Calculated properties

crystal, system, functional, remark, ⁷¹Ga quadrupole coupling C_Q (eQV_zz/h) [MHz], asymmetry ηQ of the quadrupole coupling tensor
amorphous InGaZnO4 (cooled at 3 K/ps), "Ga atom (neighbours O at 1.87, 1.89 and 1.91 Å; H at 1.56 Å; nearest metal In at 2.91 Å; 1.53 Å from the defect) at an O vacancy holding one H (charge +1; as H on metal; the missing O was bonded to 1 Ga and 2 Zn; nearest metals Ga at 1.5 Å, Zn at 2.0 Å, Zn at 2.6 Å, Ga at 2.9 Å and Ga at 2.9 Å)", HSE06 on r²SCAN geometries, "such values missed their lab check; a learned potential made the glass; includes a lasting rearrangement of the glass; the sign means little, as η is near 1", 21.9, 0.90